Computed values

Task: estimate the HSE06 result for Pt2Al (P63/mmc).
Answer: wavenumber of the lowest-lying optical phonon at the Brillouin zone centre (negative if imaginary) 63.34 cm⁻¹

Q: What does OFR2 give for Au3Mg (I4/mmm) (-1% uniaxial strain along [001])?
A: The calculated bandgap is 0.00 eV.

Task: estimate the PBEsol result for Sn3Co8Cu4Si (R-3m) (8 GPa).
Answer: ΔV/V0 -3.619 %

Q: What does HSE06 give for CdBeGeO4 (I-4)?
A: The θD from elastic constants is 462.5 K.

Task: estimate the PBEsol result for InScY2O6 (R-3).
Answer: electron band mass 0.43 mₑ

Task: estimate the PBEsol result for Ru2Co3 (P4/mmm).
Answer: electronic density of states near the Fermi level (within about 0.2 eV) 1.391 states/eV per atom, DOS spin polarization near EF -4.43 %, arithmetic mean of the Voigt and Reuss shear moduli 163.1 GPa, VRH-averaged elastic modulus E 409.4 GPa, single-crystal elastic constant C11 499.1 GPa and single-crystal elastic constant C12 131.8 GPa

Q: What does HSE06 give for TlNbOBr4 (C2) (+0.8% biaxial strain in the (010) plane)?
A: The calculated minimum vertical band gap is 2.150 eV.

Q: What does HSE06 give for Sn3SeTe2 (P-3m1) (on the lattice of Ge3SeTe2)?
A: The calculated bandgap is 0.00 eV.

Q: What does PBEsol give for ZrScMg (I4mm)?
A: The single-crystal elastic constant C13 is 47.17 GPa, the single-crystal elastic constant C33 is 80.69 GPa, the single-crystal elastic constant C44 is 50.06 GPa, the Voigt-Reuss-Hill Poisson ratio ν_VRH is 0.265, the longitudinal sound speed in the polycrystalline material is 5.210 km/s and the aggregate shear-wave velocity VS is 2.947 km/s.

Task: estimate the r²SCAN result for Ga5PAs3Sb (Imm2).
Answer: electron band mass 0.06 mₑ

Q: What does HSE06 give for rocksalt ZnO (uniaxially strained by +1.5% along [001])?
A: The D_calc is 6.893 g/cc, the mean NN distance is 2.126 angstrom, the min. O–1NN distance is 2.126 angstrom, the largest O–ligand distance in the first coordination shell is 2.169 angstrom and the mean transverse strain ε_trans is -0.534 %.
Experiment gives unstrained ZnO (rock salt, Fm-3m) a density of 6.91 g/cm³.

Q: What does HSE06 give for ZrAl2PbO6 (R32)?
A: The D_calc is 7.149 g/cc, the mean NN distance is 1.969 angstrom, the lattice constant a is 5.286 angstrom, the cell length c is 12.91 angstrom and the average Pb-site bond length (12 nearest neighbors) is 2.673 angstrom.